With LAK on r2SCAN geometries, we obtain for an O atom (bonded to 2 In, 1 Ga and 1 Zn; 3.77 Å from the defect) at an O vacancy (charge +2; the missing O was bonded to 2 In, 1 Ga and 1 Zn; nearest metals In at 2.3 Å, Zn at 2.4 Å, In at 2.5 Å, Ga at 2.8 Å and Zn at 3.3 Å) in amorphous InGaZnO4 (remark: such values missed their lab check; a learned potential made the glass) a quadrupole coupling C_Q of ¹⁷O of 1.30 MHz.